{"formula": "HfTiCo3GeSi3", "sg": "Pm", "xc": "DFT (PBE)", "remark": "doubtful: the cell and its end members may not have kept one structure", "E_mix (ref. Ti2Co3GeSi3 and Hf2Co3GeSi3, both Amm2) [meV/atom]": 1.827}